Calculated properties

Calculations on SrNiCoSn2 (space group P4/nmm) (-1% equibiaxial strain in (001)) with DFT-r2SCAN yield a DOS within ~0.2 eV of EF of 0.859 states/eV per atom, an E_strain of 1.265 meV/atom and an average in-plane normal stress (+ tensile, − compressive) of -0.885 GPa.
With DFT-r2SCAN, we obtain for Zr2FeRh (space group Cmmm) a DOS within ~0.2 eV of EF of 0.598 states/eV per atom, a DOS spin polarization near EF of 25.59 % and a largest on-site spin moment of 1.813 μ_B.
Calculations on CaIrAu (space group Imma) with optPBE-vdW yield a DOS within ~0.2 eV of EF of 0.792 states/eV per atom.
Calculations on ZnBi2 (space group P6/mmm) with DFT-PBEsol yield a DOS within ~0.2 eV of EF of 0.494 states/eV per atom.
Calculations on Tl2FeFCl3 (space group Immm) with DFT-PBEsol (remark: not the ground state) yield a DOS within ~0.2 eV of EF of 0.399 states/eV per atom, a DOS spin polarization near EF of -100 % and a largest on-site spin moment of 3.394 μ_B.
Calculations on Ta6V2Pd (space group Immm) (+1.5% uniaxial strain along [010]) with r2SCAN+SOC yield a DOS within ~0.2 eV of EF of 0.887 states/eV per atom.
Calculations on Ti3HfCN3 (space group P4/mmm) (+3% uniaxial deformation along [110]) with DFT-PBEsol yield a DOS within ~0.2 eV of EF of 0.383 states/eV per atom, an E_strain of 12.71 meV/atom and a uniaxial stress (+ tensile, − compressive) of 12.97 GPa.
With DFT-PBEsol, we obtain for Ce2O2S (space group P-3m1) (+3% equibiaxial strain in (0001)) (remark: doubtful) a DOS within ~0.2 eV of EF of 2.671 states/eV per atom.